Computed values

Compound, Symmetry, System, Method, Remark, Result
SnSb, P4/mmm, +1.5% uniaxial strain along [110], PBE, doubtful, mean Fermi velocity 11.48 10⁵ m/s
cubic cesium lead bromide, "Pm-3m, cubic", "+2% biaxial strain in the (111) plane, other dimensions held", SCAN, doubtful, energy relative to the unstrained cell 4.012 meV/atom
hexagonal AlScN2, "P-6m2, hexagonal", -, PBE, -, lowest optical phonon at the zone centre (negative if imaginary) -153.2 cm⁻¹
β-quartz silica, -, "+3% biaxial strain in the (11-20) plane, other dimensions held", PBEsol, -, "energy relative to the unstrained cell 21.69 meV/atom; mean in-plane stress, positive in tension 8.706 GPa"